* normal spinel magnesium aluminium oxide: r2SCAN ΔE_f -3.3 eV/atom [measured: formation enthalpy = -2315 kJ/mol (cubic)]